DFT results

Within r²SCAN+SOC + Boltzmann transport with a constant mean free path, rock-salt LaSb (cell and coordinates from the r²SCAN meta-GGA) (remark: not checked against measurements; without dispersion, so weakly bound layers or chains may lie too far apart; its Fermi surface is small, so slight doping could change this greatly) is found to have a transverse orbital magnetoresistance Δρ/ρ (averaged over three axes, with field times mean free path at 100 T nm) of 3.8 %, a transverse orbital magnetoresistance Δρ/ρ (averaged over three axes, with field times mean free path at 1000 T nm) of 170 %, a longitudinal orbital magnetoresistance Δρ/ρ (averaged over three axes, with field times mean free path at 100 T nm) of 0.14 % and a longitudinal orbital magnetoresistance Δρ/ρ (averaged over three axes, with field times mean free path at 1000 T nm) of 1.4 %.

Cu (cell and coordinates from the r²SCAN meta-GGA) was studied in r²SCAN + Boltzmann transport with a constant mean free path (remark: not checked against measurements), where its transverse orbital magnetoresistance Δρ/ρ (averaged over three axes, with field times mean free path at 100 T nm) equals 0.027 %, its transverse orbital magnetoresistance Δρ/ρ (averaged over three axes, with field times mean free path at 1000 T nm) equals 2.0 %, its longitudinal orbital magnetoresistance Δρ/ρ (averaged over three axes, with field times mean free path at 100 T nm) equals 0.062 % and its longitudinal orbital magnetoresistance Δρ/ρ (averaged over three axes, with field times mean free path at 1000 T nm) equals 4.7 %.

Pd2PbBi (space group Cm) (r2SCAN structure, axes c < a < b) was studied in r²SCAN + Boltzmann transport with a constant mean free path (remark: not checked against measurements), where its transverse orbital magnetoresistance Δρ/ρ (averaged over three axes, with field times mean free path at 100 T nm) equals 2.7 %, its transverse orbital magnetoresistance Δρ/ρ (averaged over three axes, with field times mean free path at 1000 T nm) equals 53 %, its longitudinal orbital magnetoresistance Δρ/ρ (averaged over three axes, with field times mean free path at 100 T nm) equals 1.4 % and its longitudinal orbital magnetoresistance Δρ/ρ (averaged over three axes, with field times mean free path at 1000 T nm) equals 26 %.

PtBaSb (space group P-6m2) (cell and coordinates from the r²SCAN meta-GGA) was studied in r²SCAN + Boltzmann transport with a constant mean free path (remark: not checked against measurements; without dispersion, so weakly bound layers or chains may lie too far apart), where its transverse orbital magnetoresistance Δρ/ρ (averaged over three axes, with field times mean free path at 100 T nm) equals 0.15 %, its transverse orbital magnetoresistance Δρ/ρ (averaged over three axes, with field times mean free path at 1000 T nm) equals 8.9 %, its longitudinal orbital magnetoresistance Δρ/ρ (averaged over three axes, with field times mean free path at 100 T nm) equals 0.057 % and its longitudinal orbital magnetoresistance Δρ/ρ (averaged over three axes, with field times mean free path at 1000 T nm) equals 1.8 %.